DFT results

Compound & Symmetry & Method & Remark & ΔE_mix vs. C2/c InGaSe2 and C2/c InAlSe2 [meV atom⁻¹] \\
\hline
ordered In0.5Al0.25Ga0.25Se & C2 & rev-vdW-DF2 & doubtful: the cell and its end members may not have kept one structure & 1.595 \\